{"compound": "alpha-cristobalite SiO₂ (101) surface, single silanol coverage 4.9 /nm²", "system": "reaction O-WCl4* + BH3 → O-WHCl3* + BH2Cl (ligand swap with a co-reactant; following O-H* + WCl5 → O-WCl4* + HCl; the grafted W is bonded to one O and one OH of the surface), in-plane supercell area 1.63 nm²", "method": "RPBE//r²SCAN+rVV10", "remark": "not checked against measurements; a lower path may exist", "activation barrier (from the adsorbed state) [eV]": 0.73, "transition-state energy (relative to the separated reactants) [eV]": -0.19, "reverse barrier (from the adsorbed state) [eV]": 0.57, "overall barrier (largest rise from any state to a later one, desorption included) [eV]": 0.73}
{"compound": "Ge(111) with a monolayer of H (one on each outermost Ge atom)", "system": "etch step Cl2(g) → Cl (on a further Ge) + Cl (on the site's neighbour Ge), with the surface's Ge-Ge and Ge-Ge parted, and Ge-H formed (the first reaction of Cl2 near the Ge-Ge back bond of (*Ge)3GeH), A_cell = 1.25 nm²", "method": "HSE06-D3(BJ)//r²SCAN+rVV10", "remark": "r2SCAN+rVV10 missed its lab check on barriers; a lower path may exist; another bond may react more easily; its electronic state is in doubt", "activation barrier (from the adsorbed state) [eV]": 0.82, "transition-state energy (relative to the separated reactants) [eV]": 0.56, "reverse barrier [eV]": 1.47, "overall barrier (largest rise from any state to a later one) [eV]": 0.82}